Calculations on Al2GaAgP2S2 (Pmc21) with DFT-r2SCAN yield a bulk modulus B of 78 GPa.
With DFT-r2SCAN, we obtain for Co3FeB2 (Fmm2) a bulk modulus B of 272 GPa.
Calculations on CaAs2O6 (P63/mcm) with DFT-r2SCAN yield a bulk modulus B of 133 GPa.
Calculations on Bi2Co4FeMn3 (I4/mmm) with DFT-r2SCAN yield a bulk modulus B of 92 GPa.